Calculations on the Ruᵢ defect in 4H-SiC (4H polytype, charge +1, spin 1/2, about Cs symmetry, nucleus: Ru with 6 Si at 2.14 to 2.63 Å and 6 C at 2.19 to 2.35 Å, part of the defect and with the most spin) with DD-PBE0 on HSE06 geometries (remark: transition-metal guests' couplings missed their lab check; the orbital term is left out, and may be large) yield an isotropic ¹⁰¹Ru hyperfine coupling a of 46.0 MHz and an axial ¹⁰¹Ru hyperfine coupling b (A∥ = a + 2b) of -24.4 MHz.

With harmonic transition-state theory on RPBE//rev-vdW-DF2, we obtain for the reaction Ni(iPr-amd)2* → Ni(CH3CH(CH3)NC(CH3)NC(CH3)CH3)(iPr-amd)* + H* on Al/Ni-terminated NiAl(110) precovered with 12.2 Al per nm² (1.64 nm² cell, iPr-amd: N,N'-diisopropylacetamidinate) (remark: the surface itself rearranges; may be too fast, as any rise to the separated fragments isn't counted) a log10 of the forward rate constant in s⁻¹ (200 °C) of 4.6, a log10 of the forward rate constant in s⁻¹ (300 °C) of 6.2, a log10 of the forward rate constant in s⁻¹ (400 °C) of 7.2 and a log10 of the reaction probability per collision from the gas (300 °C) of -10.6.

With DFT-r2SCAN, we obtain for a (100) slab of zirconium silicide (ZrSi₂) (space group Cmcm, No. 63) (C49 structure (c < a < b), relaxed 16.6 Å slab in a 1×1 cell, atoms of the cut plane divided between the halves, one face ending in 1 Zr and 1 Si per cell, the other in 1 Zr and 3 Si per cell, face ending in 1 Zr and 3 Si per cell, Zr atom 1.45 Å below the outermost atom) (remark: r2SCAN probably overstates the clean faces' magnetism) an outward displacement from the bulk site of -1.18 Å, a lateral displacement from the bulk site of 1.91 Å, a Bader charge of 1.36 e, a shortest Zr-Si distance of 2.711 Å and an atomic magnetic moment of 0.00 μB.

With r2SCAN+rVV10, we obtain for one triplet O2 molecule in amorphous SiO_x network with stoichiometry x = 1.5 (represented by Si₄₄O₆₆) (remark: not checked against measurements; the glass is a bond-switching model; the search can miss sites where the gas takes an electron or reacts) a solution energy at the lowest site (from the free gas, negative if bound, median over 5 cells) of -0.32 eV and a solution energy at the lowest site with zero-point energy (from the free gas, negative if bound, median over 5 cells) of -0.29 eV.

With DFT-PBEsol, we obtain for the band of the C-H stretch of CH3 bonded to N (the 4th highest in wavenumber of 4 such; one mode per cell) at the reacting site after the step Ti(NMe2)4 → Ti(NMe2)3* + NMe2* on clean Ru(0001) surface (A_cell = 1.0 nm²) (remark: such values missed their lab check in r2SCAN+rVV10; the product may have lower forms) a harmonic wavenumber of 2639 cm-1.

Calculations on the surface step Zr(CH₃)Cl₃* + H* → ZrCl₃* + CH₄* on the Al-terminated (110) surface of D0_23 ZrAl₃ with RPBE//rev-vdW-DF2 yield an activation barrier from the separately adsorbed reactants of 0.82 eV.

With DD-r2SCAN, we obtain for the Rh_{Hf} defect in hafnium zirconium oxide (HfZrO₄) (space group Pc, No. 7) (net spin moment: 1 μB for charge -2, 0 μB for charge -3, metastable defect configuration for charge -2) a transition level above valence band (-2/-3) of 4.12 eV and a transition level below conduction band (-2/-3) of 2.21 eV.

With LAK on r2SCAN geometries, we obtain for F-43m GaAs with [Sn_As] = 1.4×10²¹ cm⁻³ (6.25% of As sites) (periodically repeated neutral dopants, lattice constants fixed at the undoped r2SCAN values, no SOC) (remark: not checked against measurements) a shift on doping of the lowest level into which the conduction band edge splits of 0.153 eV, a spectral weight of the lowest level into which the conduction band edge splits of 86 %, a shift on doping of the second-lowest level into which the conduction band edge splits of 0.798 eV and a spectral weight of the second-lowest level into which the conduction band edge splits of 8 %.